Computed values

- atomic Al adsorbed on Mo(110) precovered with 14.3 Al per nm², 1.12 nm² cell: rev-vdW-DF2 nearest-neighbour distance from adsorbate Al to surface Al 2.59 Å
- decomposition of adsorbed RhCl(CO)2 to adsorbed RhCl(CO) and adsorbed CO on Rh(211) with 3.7 preadsorbed Si atoms per nm², slab area 1.07 × 10⁻¹⁴ cm² per cell: RPBE//rev-vdW-DF2 (remark: the top lies below the separated reactants or products) E_a,app (from the gas-phase reactant) -2.86 eV